{"compound": "Cu(111) (clean surface)", "system": "surface Cu atom (bonded to 9 Cu, and to N of the adsorbate; 0.3 Å above the adsorbate-free surface's top heavy atom; one of 2 alike) beside intact adsorbed Zr(NMe2)4, surface coverage 0.67 nm⁻²", "method": "PBEsol ΔSCF on r²SCAN+rVV10 geometries", "remark": "its lab check passed, but had no case like this", "Cu 2p3/2 core-level binding energy relative to E_F (calibrated against one experimental peak) [eV]": 932.60, "Cu 2p3/2 core-level shift with respect to the substrate line [eV]": -0.21}